[HSE06 on r2SCAN geometries] amorphous Ga-Zn-O with Ga:Zn = 1:2, Ga atom (bonded to 4 O at 1.83 to 1.89 Å) (the lower in coupling of 2 such), quenched, defect-free, sample ID 5 (remark: such values missed their lab check; a learned potential made the glass): quadrupole coupling C_Q of ⁷¹Ga = -7.4 MHz
[LAK with a full core hole on r2SCAN geometries] amorphous In-Ga-Zn-O (In:Ga:Zn = 2:1:3), O atom (neighbours Zn at 1.98 Å (which has 4 O), In at 2.05 Å (4 O), In at 2.22 Å (6 O); 2.28 Å from the defect) at an O vacancy (charge +2; the missing O was bonded to 3 In and 1 Zn; nearest metals Zn at 2.1 Å, In at 2.2 Å, In at 2.4 Å, In at 2.6 Å and In at 3.5 Å) (remark: such values missed their lab check; a learned potential made the glass; includes a lasting rearrangement of the glass): shift of the onset of the O K-edge absorption (relative to the same atom without the defect) = -0.12 eV, shift of the centroid of the O K-edge absorption (relative to the same atom without the defect) = -0.26 eV